1. AgY₅ [P4/mmm]: PBEsol ΔH_f -0.1 eV per atom
2. In₄Sn [C2/m], biaxially strained by -1.5% in the (001) plane: r²SCAN V/N 26 Å³/atom
3. AlClS [P2₁/m]: PET-OMat-S+D3(BJ) (machine-learned potential) V/N 24 Å³/atom
4. Ir₂PtSc₄ [R3̄m]: PBEsol compression modulus 137 GPa